Simulation summary

At the SevenNet-0 (machine-learned potential) level, Ga5P4Sb in Cm shows a bulk modulus of 68 GPa.
At the r2SCAN meta-GGA level, ordered Hf0.5Zr0.5IrW in Imm2, #44 shows a bulk modulus of 247 GPa.